AgSi2P3 (space group Imm2) was studied in r²SCAN, where its net magnetic moment μ equals 0.00 Bohr magnetons per atom.
NiV₂S₄ (space group C2/m, no. 12) (ISPIN = 1) was studied in r²SCAN, where its volume equals 14.7 Å^3/atom.
Within r²SCAN, BaMnAs (space group P4/nmm, no. 129) is found to have a volumetric mass density of 4.92 g cm⁻³, an energy relative to competing phases of 119 meV/atom, a cohesive energy of 3.58 eV atom⁻¹ and an electronic density of states at the Fermi level N(E_F) of 0.30 per eV per atom.
Within HSE, PbLu2F8 (space group C2/m) is found to have a computed bandgap of 7.38 eV.